Calculated properties

We ran r2SCAN on an extra H atom in amorphous Ta4N (mean over cells, without zero-point energy) (remark: not checked against measurements; for H in metallic glasses such barriers are mostly above the measured ones; a learned potential made the glass) and found that its activation energy of permeation (per atom, from H2 gas) is 0.11 eV and its activation energy of diffusion is 0.68 eV.

We ran PBEsol on rescaled r2SCAN geometries on an additional C atom in a-Ta4N (in one cell, at the highest saddle of the easiest endless path, with nearby atoms Ta 2.01, Ta 2.02, Ta 2.11, Ta 2.20 Å away, without zero-point energy) (remark: not checked against measurements; a cell of the glass isn't fully settled; the settled glass's own saddles weren't calculated, which makes the barrier unsure; for H in metallic glasses such barriers are mostly above the measured ones; a learned potential made the glass) and found that its activation energy of permeation (per atom, from diamond) is 0.88 eV.

We ran r2SCAN on an additional He atom in a-TiN (in one cell, at the highest saddle of the easiest endless path, with nearby atoms Ti 1.86, Ti 1.91, Ti 2.22, Ti 2.27 Å away, without zero-point energy) (remark: not checked against measurements; for H in metallic glasses such barriers are mostly above the measured ones; a learned potential made the glass) and found that its activation energy of permeation (per atom, from He gas) is 3.31 eV and its activation energy of diffusion is 2.15 eV.

We ran RPBE on rescaled r2SCAN geometries on an extra S atom in amorphous Ti37Al27C36 (mean over cells, without zero-point energy) (remark: not checked against measurements; a cell of the glass isn't fully settled; the settled glass's own saddles weren't calculated, which makes the barrier unsure; for H in metallic glasses such barriers are mostly above the measured ones; a learned potential made the glass) and found that its activation energy of permeation (per atom, from triplet S2 gas) is 0.32 eV.

When an additional H atom in a-Ta75Si25 (one structural model, bottleneck (highest saddle) of the easiest percolating pathway, distances to Ta: 1.84, 1.86, 1.86 Å, zero-point energy neglected) is calculated with RPBE on rescaled r2SCAN geometries (remark: the same calculation in r2SCAN missed its lab check on diffusion barriers; for H in metallic glasses such barriers are mostly above the measured ones; a learned potential made the glass), the activation energy of permeation (per atom, from H2 gas) is 0.29 eV and the activation energy of diffusion is 0.60 eV.

We ran r2SCAN on an additional Cl atom in a-W2C (in one cell, at the highest saddle of the easiest endless path, with nearby atoms W 2.38, W 2.39, W 2.41, W 2.43, C 2.55, C 2.55, C 2.60, W 2.82 Å away, without zero-point energy) (remark: not checked against measurements; for H in metallic glasses such barriers are mostly above the measured ones; a learned potential made the glass) and found that its activation energy of permeation (per atom, from Cl2 gas) is 5.04 eV.

When an additional F atom in a-TaC (one cell, migration-limiting saddle on the easiest endless route, neighbours Ta 1.97 Å, Ta 2.12 Å, C 2.15 Å, zero-point energy not included) is calculated with r2SCAN (remark: not checked against measurements; an unconverged hop may be higher; for H in metallic glasses such barriers are mostly above the measured ones; a learned potential made the glass), the activation energy of permeation (per atom, from F2 gas) is -0.19 eV.

We ran RPBE on rescaled r2SCAN geometries on an additional Ar atom in a-Ta36Si14N50 (in one cell, at the highest saddle of the easiest endless path, with nearby atoms N 2.44, N 2.45, Ta 2.48, Ta 2.55, Si 2.59, N 2.63, Si 2.67, N 2.74, N 2.76, Ta 2.95, Ta 3.01 Å away, without zero-point energy) (remark: not checked against measurements; one hop may have a higher saddle; for H in metallic glasses such barriers are mostly above the measured ones; a learned potential made the glass) and found that its activation energy of permeation (per atom, from Ar gas) is 7.94 eV and its activation energy of diffusion is 4.31 eV.

We ran r2SCAN on an extra F atom in amorphous Ru72B28 (in one cell, at the highest saddle of the easiest endless path, with nearby atoms B 1.89, Ru 2.11, Ru 2.22, Ru 2.27, Ru 2.28 Å away, without zero-point energy) (remark: not checked against measurements; for H in metallic glasses such barriers are mostly above the measured ones; a learned potential made the glass) and found that its activation energy of permeation (per atom, from F2 gas) is 1.52 eV.